DFT results

rev-vdW-DF2//r2SCAN+rVV10 predicts that the reaction Al(CH3)2* + H* → AlCH3* + CH4(g) (elimination from an adsorbed fragment; the group's CH3 leaves with the other site's H) at two bonded surface atoms (Ga-H and N-Al(CH3)2) on otherwise clean GaN(10-10) (1.32 nm² cell) (remark: not checked against measurements; the surface rearranged as it relaxed) has a product desorption energy of 0.21 eV.